DFT results

With RPBE//PBE0-D3(BJ), we obtain for the gas-phase reaction Al(CH3CH(CH2)CH3)Br2 → AlHBr2 + CH3C(CH2)CH3 (remark: the same calculation in ωB97M-V missed its lab check) a reaction enthalpy at 298 K of 78.0 kJ/mol.

With PBE0-D3(BJ), we obtain for the gas-phase reaction NiF2 + SiH4 → NiHF + SiH3F (remark: not checked against measurements) a reaction enthalpy at 298 K of -18.0 kJ/mol and a reaction entropy at 298 K and 1 bar of 26 J/(mol K).

Calculations on the gas-phase abstraction MoHCp(CO)3 + H → MoCp(CO)3 + H2 with r2SCAN-D4//ωB97X-D3(BJ) (remark: the same calculation in ωB97M-V missed its lab check on transition metals' reaction enthalpies) yield a reaction enthalpy at 298 K of -147.8 kJ/mol.

Calculations on the gas-phase reaction Te(OtBu)2 + NH3 → Te(NH2)(OtBu) + tBuOH with PBE0-D3(BJ) (remark: not checked against measurements) yield a reaction enthalpy at 298 K of 6.6 kJ/mol and a reaction entropy at 298 K and 1 bar of 40 J/(mol K).

With CCSD(T)//PBE0-D3(BJ), we obtain for the gas-phase reaction Ta(tBu)F4 → TaHF4 + Me2C=CH2 (remark: not checked against measurements) a reaction enthalpy at 298 K of 118.5 kJ/mol.

Calculations on the gas-phase reaction Al(CH2CHCH2)(N(CH3)2)2 → Al(CH2CHCH)(N(CH3)2) + HN(CH3)2 with optB88-vdW//PBE0-D3(BJ) (remark: not checked against measurements) yield a reaction enthalpy at 298 K of 168.5 kJ/mol.

With PBE0-D3(BJ), we obtain for the gas-phase reaction SiH3(CH2SiMe3) → SiH2 + SiMe4 a reaction enthalpy at 298 K of 246.5 kJ/mol and a reaction entropy at 298 K and 1 bar of 137 J/(mol K).

Calculations on the gas-phase ligand exchange WCl5 + Si2H6 → WHCl4 + SiH3SiH2Cl with ωB97M-V//ωB97X-D3(BJ) (remark: not checked against measurements; strong spin-orbit coupling is left out) yield a reaction enthalpy at 298 K of -6.9 kJ/mol, a Gibbs energy of reaction at 100 °C and 1 bar of -20.5 kJ/mol, a Gibbs energy of reaction at 200 °C and 1 bar of -23.9 kJ/mol, a Gibbs energy of reaction at 300 °C and 1 bar of -27.2 kJ/mol and a Gibbs energy of reaction at 400 °C and 1 bar of -30.5 kJ/mol.

Calculations on the gas-phase reaction Ir(Me-amd)3 + H2O → Ir(OH)(Me-amd)2 + HMe-amd (Me-amd: N,N'-dimethylacetamidinato) with ωB97M(2)//PBE0-D3(BJ) (remark: not checked against measurements) yield a reaction enthalpy at 298 K of 120.7 kJ/mol.

Calculations on TiCl4 + HCOOH → Ti(HCOO)Cl3 + HCl (gas-phase protonolysis) with PW6B95-D3(BJ)//ωB97X-D3(BJ) (remark: the same calculation in ωB97M-V missed its lab check on transition metals' reaction enthalpies) yield a reaction enthalpy at 298 K of 22.2 kJ/mol.

Calculations on the gas-phase reaction between RuO4 and Si2H6 yielding the addition product RuO2(SiH3O)2 with PW6B95-D3(BJ)//ωB97X-D3(BJ) (remark: not checked against measurements) yield a reaction enthalpy at 298 K of -397.6 kJ/mol.

With ωB97M-V//ωB97X-D3(BJ), we obtain for the gas-phase insertion MoF5 + SiH2 → Mo(SiH2F)F4 (remark: this method missed its lab check on transition metals' reaction enthalpies) a reaction enthalpy at 298 K of -279.2 kJ/mol, a Gibbs energy of reaction at 100 °C and 1 bar of -223.7 kJ/mol, a Gibbs energy of reaction at 200 °C and 1 bar of -208.5 kJ/mol, a Gibbs energy of reaction at 300 °C and 1 bar of -193.3 kJ/mol and a Gibbs energy of reaction at 400 °C and 1 bar of -178.2 kJ/mol.

With PBE0-D3(BJ), we obtain for the gas-phase reaction MoCp2H2 + NH3 → MoCp2H(NH2) + H2 (remark: not checked against measurements) a reaction enthalpy at 298 K of 81.0 kJ/mol and a reaction entropy at 298 K and 1 bar of -22 J/(mol K).

Calculations on the gas-phase reaction cyclo[C(CH2)CHCHCHCH] → cyclo[C(CH)CHCHCHCH] + H with rev-vdW-DF2//PBE0-D3(BJ) yield a reaction enthalpy at 298 K of 463.7 kJ/mol.

Calculations on the gas-phase reaction SiFI3 → SiFI2 + I with rev-vdW-DF2//PBE0-D3(BJ) yield a reaction enthalpy at 298 K of 269.0 kJ/mol.

Calculations on the gas-phase reaction Ir(cod)Cp → IrCp + cod (cod: 1,5-cyclooctadiene) with ωB97M-V//PBE0-D3(BJ) (remark: not checked against measurements) yield a reaction enthalpy at 298 K of 486.8 kJ/mol.

With r2SCAN-D4//ωB97X-D3(BJ), we obtain for the gas-phase reaction SiCl(CH3)3 + SiH3OSiOSiH3 → Si(CH3)3(SiCl(OSiH3)2) (second reactant: a molecular model of a twofold Si, which is a silylene; surface modeled: silica) (remark: not checked against measurements) a reaction enthalpy at 298 K of -147.0 kJ/mol.

Calculations on Ni(PF3)3 + SiH2Cl2 → NiH(SiHCl2)(PF3)3 (gas phase, oxidative addition) with PW6B95-D3(BJ)//ωB97X-D3(BJ) (remark: the same calculation in ωB97M-V missed its lab check on transition metals' reaction enthalpies; the bond is only partly broken in the product) yield a reaction enthalpy at 298 K of -57.7 kJ/mol.

Calculations on the gas-phase reaction SiEt(NMe2)3 → SiH(NMe2)3 + C2H4 with CCSD(T)//PBE0-D3(BJ) (remark: not checked against measurements) yield a reaction enthalpy at 298 K of 123.3 kJ/mol.

Calculations on the gas-phase protolysis Si(CH3)4 + HCl → SiCl(CH3)3 + CH4 with ωB97M-V//ωB97X-D3(BJ) yield a reaction enthalpy at 298 K of -114.0 kJ/mol, a Gibbs energy of reaction at 100 °C and 1 bar of -116.7 kJ/mol, a Gibbs energy of reaction at 200 °C and 1 bar of -117.1 kJ/mol, a Gibbs energy of reaction at 300 °C and 1 bar of -117.3 kJ/mol and a Gibbs energy of reaction at 400 °C and 1 bar of -117.4 kJ/mol.

Calculations on the gas-phase reaction Cr(acac)3 + H2O → Cr(OH)(acac)2 + Hacac (acac: acetylacetonato) with PBE0-D3(BJ) (remark: not checked against measurements) yield a reaction enthalpy at 298 K of 126.1 kJ/mol and a reaction entropy at 298 K and 1 bar of 73 J/(mol K).

Calculations on the gas-phase reaction Ge(OiPr)4 + H2S → Ge(OiPr)3(SH) + iPrOH with PBE0-D3(BJ) (remark: not checked against measurements) yield a reaction enthalpy at 298 K of -8.4 kJ/mol and a reaction entropy at 298 K and 1 bar of 46 J/(mol K).

With PBE0-D3(BJ), we obtain for the gas-phase reaction InMe2(NEt2) → InMe2(NHEt) + C2H4 (remark: not checked against measurements) a reaction enthalpy at 298 K of 86.9 kJ/mol and a reaction entropy at 298 K and 1 bar of 174 J/(mol K).

With ωB97M-V//ωB97X-D3(BJ), we obtain for the gas-phase oxidative addition Ru(chd)(CO)2 + H2 → RuH2(chd)(CO)2 (chd: 1,3-cyclohexadiene) (remark: this method missed its lab check on transition metals' reaction enthalpies; a species has a lower, rearranged form; the path may end in a higher isomer of the product) a reaction enthalpy at 298 K of -57.6 kJ/mol, a Gibbs energy of reaction at 100 °C and 1 bar of -13.4 kJ/mol, a Gibbs energy of reaction at 200 °C and 1 bar of -1.2 kJ/mol, a Gibbs energy of reaction at 300 °C and 1 bar of 11.1 kJ/mol and a Gibbs energy of reaction at 400 °C and 1 bar of 23.5 kJ/mol.

With ωB97M(2)//PBE0-D3(BJ), we obtain for the gas-phase reaction V(OEt)4 → V(OH)(OEt)3 + C2H4 (remark: not checked against measurements) a reaction enthalpy at 298 K of 69.9 kJ/mol.

Calculations on the gas-phase reaction MoO2F2 → MoO2F + F with CCSD(T)//PBE0-D3(BJ) yield a reaction enthalpy at 298 K of 537.6 kJ/mol.

With ωB97M-V//PBE0-D3(BJ), we obtain for the gas-phase reaction GaH2(OtBu) → GaH + tBuOH (remark: not checked against measurements) a reaction enthalpy at 298 K of 119.5 kJ/mol, a Gibbs energy of reaction at 298 K and 1 bar of 76 kJ/mol, a Gibbs energy of reaction at 500 K and 1 bar of 47 kJ/mol and a Gibbs energy of reaction at 700 K and 1 bar of 17 kJ/mol.

Calculations on the gas-phase reaction Ru(CH2CHCHCH2)(PhEt) → Ru(CH2CHCHCH2) + PhEt (PhEt: ethylbenzene) with r2SCAN-D4//PBE0-D3(BJ) (remark: not checked against measurements) yield a reaction enthalpy at 298 K of 311.4 kJ/mol.

With CCSD(T)//PBE0-D3(BJ), we obtain for the gas-phase reaction SiH3(OtBu) → SiH3(OH) + Me2C=CH2 (remark: not checked against measurements) a reaction enthalpy at 298 K of 58.1 kJ/mol.

Calculations on TaF5 + HCOOH → Ta(HCOO)F4 + HF (gas-phase protonolysis) with r2SCAN-D4//ωB97X-D3(BJ) (remark: the same calculation in ωB97M-V missed its lab check on transition metals' reaction enthalpies) yield a reaction enthalpy at 298 K of 3.9 kJ/mol.

With rev-vdW-DF2//PBE0-D3(BJ), we obtain for the gas-phase reaction Al(CH3)Br2 → AlBr + CH3Br (remark: not checked against measurements) a reaction enthalpy at 298 K of 256.2 kJ/mol.

With r2SCAN+rVV10//PBE0-D3(BJ), we obtain for the gas-phase reaction CH3CCH → CH2CCH + H a reaction enthalpy at 298 K of 351.2 kJ/mol.